## bare Ir(111), F atom (bonded to Ta; 3.1 Å above the adsorbate-free surface's top heavy atom; one of 2 alike) of intact adsorbed TaF5, coverage 0.98 per nm²
PBEsol ΔSCF on r²SCAN+rVV10 geometries results
remark: not checked against measurements
ΔE_B(F 1s) + Φ(adsorbate-free surface), relative to the average over 5 F bonded to Ta in gaseous TaF5: -3.00 eV

## GaN(10-10) (clean surface), F atom (in F5W; bonded to W, and to Ga of the surface) of the adsorbed product of the step WF6 → WF5* + F*, at a coverage of 1.01/nm²
HSE06 ΔSCF on r²SCAN+rVV10 geometries results
remark: not checked against measurements; the product may have lower forms
F 1s core-level shift (CLS) from the line of F bound to W in gas-phase WF6: -2.63 eV

## zircon (ZrSiO4), Y_{Zr}–F_{O} complex, charge 0, atom: F with 1 Si at 1.66 Å, 1 Y at 2.33 Å and 1 Zr at 2.49 Å, part of the defect
r²SCAN ΔSCF results
remark: such values missed their lab check, which had only other elements
ΔE_B(F 1s) relative to F_O (q = +1): -0.30 eV
initial-state term of ΔE_B(F 1s) (reference: F on the O site, defect charge +1): -0.40 eV
core-hole screening contribution to the F 1s binding-energy shift with respect to substitutional F_O with charge +1: 0.10 eV

## La2O3(0001) (hexagonal, hydroxylated, 10.0 OH/nm²), F atom (bonded to La of the surface; accepting 3 H bonds from O) of reacted XeF2 (split into Xe (with no bond to the surface) and 2 × F (on La)), at a coverage of 0.83/nm²
HSE06 ΔSCF on r²SCAN+rVV10 geometries results
remark: not checked against measurements; one of several forms of this termination; the surface is metastable, as it has a lower form; other products may be lower; a little less sure, as it converged slowly
F 1s core-level shift (CLS) from the line of F bound to Xe in gas-phase XeF2: -4.80 eV

## bare Pd(111), F atom (bonded to 3 Pd of the surface; one of 2 alike) of reacted ClF3 (split into Cl (on Pd) and 3 × F (on Pd)), coverage 0.95 per nm²
RPBE ΔSCF on r²SCAN+rVV10 geometries results
remark: not checked against measurements; other products may be lower
ΔE_B(F 1s) + Φ(adsorbate-free surface), relative to the average over 3 F bonded to Cl in gaseous ClF3: -5.98 eV

## bare Al(111), F atom (bonded to W; F-W 1.84 Å; one of 2 alike) of intact adsorbed WF6, coverage 0.91 per nm²
RPBE ΔSCF on r²SCAN+rVV10 geometries results
remark: not checked against measurements; partly dissociated, with a bond stretched by over 18%; at best metastable, as a reacted form is lower
F 1s binding energy shift relative to F bonded to W in gas-phase WF6 (work function of the adsorbate-free surface added): -4.62 eV

## cubic Y2O3 [Ia-3], F on O's site next to Si on Y's site, charge -2, on the Y site with 6 O at 2.25 to 2.33 Å, atom: F with 3 Y at 2.19 to 2.39 Å and 4 O at 2.69 to 2.76 Å, part of the defect
PBEsol ΔSCF on r²SCAN geometries results
remark: such values missed their lab check, which had only other elements
ΔE_B(F 1s) relative to F_O (q = +1): -1.93 eV

## pristine tungsten (110) substrate, F atom (bonded to B, and to W of the surface; one of 3 alike) of intact adsorbed BF3, at a coverage of 0.88/nm²
RPBE ΔSCF on r²SCAN+rVV10 geometries results
remark: not checked against measurements
F 1s binding energy shift relative to F bonded to B in gas-phase BF3 (work function of the adsorbate-free surface added): -3.89 eV

## bare C54-phase TiSi2(001), F atom (bonded to C; F-C 1.35 Å; one of 3 alike) of intact adsorbed hexafluoroacetylacetone (enol), at a coverage of 0.64/nm²
RPBE ΔSCF on r²SCAN+rVV10 geometries results
remark: not checked against measurements; the thin slab distorts; the surface is metastable, as it has a lower form
core-level F 1s binding-energy shift (relative to F bonded to C in gaseous Hhfac, F-C 1.35 Å, after adding the adsorbate-free surface's work function): -2.54 eV

## bare Cu(100), F atom (bonded to 2 Cu of the surface) of adsorbed atomic F, coverage 0.99 per nm²
RPBE ΔSCF on r²SCAN+rVV10 geometries results
remark: not checked against measurements
F 1s binding energy shift relative to F bonded to H in gas-phase HF (work function of the adsorbate-free surface added): -7.11 eV

## Si(111):Cl with a single Cl on every topmost Si atom, F atom (bonded to Si of the surface; F-surface Si 1.61 Å) of reacted XeF2 (split into Xe (with no bond to the surface) and 2 × F (on Si)), at a coverage of 0.87/nm²
PBEsol ΔSCF on r²SCAN+rVV10 geometries results
remark: not checked against measurements; other products may be lower
F 1s core-level shift (CLS) from the line of F bound to Xe in gas-phase XeF2: -1.06 eV

## bare monoclinic HfO2(001), F atom (bonded to N, and to Hf of the surface) of intact adsorbed NF3, coverage 0.95 per nm²
PBEsol ΔSCF on r²SCAN+rVV10 geometries results
remark: not checked against measurements; the surface is metastable, as it has a lower form; at best metastable, as a reacted form is lower; less sure, as electrons probably drifted into a level that the hole pulls down
F 1s core-level shift (CLS) from the line of F bound to N in gas-phase NF3: -1.93 eV

## fully H-covered 4H-SiC(0001) (one adatom on each surface Si site), F atom (bonded to Si of the surface; accepting an H bond from F) of reacted F2 (split into F (on Si) and HF (with H from the slab, with no bond to the surface)), at a coverage of 1.02/nm²
HSE06 ΔSCF on r²SCAN+rVV10 geometries results
remark: not checked against measurements; other products may be lower
F 1s binding energy shift relative to F bonded to F in gas-phase F2: -5.44 eV

## bare θ-TaN(0001), ending in Ta, F atom (in F4Mo; bonded to Mo, and to Ta of the surface; one of 2 alike) of reacted MoF6 (split into F4Mo (on Ta) and 2 × F (on Ta)), at a coverage of 1.12/nm²
r²SCAN ΔSCF on r²SCAN+rVV10 geometries results
remark: not checked against measurements; the surface is metastable, as it has a lower form; other products may be lower
F 1s binding energy shift relative to F bonded to Mo in gas-phase MoF6 (work function of the adsorbate-free surface added): -3.00 eV
F 1s BE shift, initial-state part (adsorbate-free surface WF added, reference: F bonded to Mo in gas-phase MoF6): -0.38 eV
electronic relaxation part of the work-function-corrected fluorine 1s XPS shift vs. F attached to Mo in MoF6 vapour (Φ of the adsorbate-free surface added): -2.62 eV

## bare β-Si3N4(0001), F atom (in F4Mo; bonded to Mo; F-Mo 1.82 Å) of reacted MoF6 (split into F3Mo (on N) and 3 × F (on Si)), coverage 0.67 per nm²
r²SCAN ΔSCF on r²SCAN+rVV10 geometries results
remark: not checked against measurements; the surface is metastable, as it has a lower form; other products may be lower; less sure, as electrons probably drifted into a level that the hole pulls down
F 1s core-level shift (CLS) from the line of F bound to Mo in gas-phase MoF6: -1.28 eV
final-state component ΔE_final of the F 1s shift from F bonded to Mo in MoF6 gas: -1.70 eV

## hydroxylated anatase TiO2(001), with 4.7 terminal OH per nm², F atom (bonded to 2 Ti of the surface) of reacted NF3 (split into NO (with O from the slab, with no bond to the surface) and 3 × F (on Ti)), coverage 0.78 per nm²
PBEsol ΔSCF on r²SCAN+rVV10 geometries results
remark: not checked against measurements; the real surface's full reconstruction is left out; other products may be lower
F 1s core-level shift (CLS) from the line of F bound to N in gas-phase NF3: -4.39 eV